{"compound": "a-SiO2 with an OH site density of 4.1 sites/nm²", "system": "reaction [CHO2]* + Mo(CO)6 → [CHO2]Mo(CO)5* + CO at a full inhibitor layer of HCOOH (bound by HCOOH + OH* → CHO2* + H2O; 4.1 per nm²), 1.45 nm² supercell", "method": "HSE06-D3(BJ)//r²SCAN+rVV10", "remark": "not checked against measurements; from a constrained structure, not a true saddle; one patch of a glass that a learned potential made; the slab has a lower form", "ΔE_TS (vs. separated reactants) [eV]": 0.84, "barrier height measured from the adsorbed state [eV]": 1.44}